Simulation summary

SCAN gives ordered InP0.5As0.5 (P-3m1, No. 164) (P-3m1 order with 25% unlike pairs) a near-Fermi-level density of states (DOS, window half-width ≈ 0.4 eV) of 0.345 states/eV per atom.
PBEsol gives BeCu2PbSe4 (Ama2, No. 40) a calculated band gap of 0.00 eV.
PET-MAD-S 1.6 (machine-learned potential) gives Pd3NiSn2Sb6 (R-3, No. 148) (+1.5% biaxial strain in the (10-10) plane) a strain energy of 3.409 meV atom⁻¹ and an average in-plane stress (tensile positive) of 1.574 GPa.
rVV10 gives C4H8N2O2Se (P-1) (+0.5% biaxial strain in the (010) plane) a calculated minimum direct band gap of 2.264 eV.
PET-OMat-S (machine-learned potential) predicts that Ti5Mo4Cu (P4/mmm) has a min. optical phonon freq. at Γ (imag. as negative) of 10.87 cm⁻¹.
r2SCAN gives ZrPt2Sn (P4_2/mmc, No. 131) a calculated band gap of 0.00 eV.
r2SCAN predicts that BAs (P42/mnm) (on the lattice of BP) has a directionally averaged hole effective mass (harmonic mean) of 0.312 m₀.
MACE-MPA-0 (machine-learned potential) predicts that Mn5Fe6Si (Immm) has a G_Hill of 90.69 GPa, an E_Hill of 217.7 GPa, an isotropic Poisson ratio (VRH) of 0.200, a vL (polycrystal) of 5.493 km s⁻¹, a S-wave velocity of the polycrystalline material of 3.363 km s⁻¹ and a θD from elastic constants of 496.9 K.